Computed values

## MoNbO₄ in Cmmm
r²SCAN+U results
atomic volume: 12.0 Å3/atom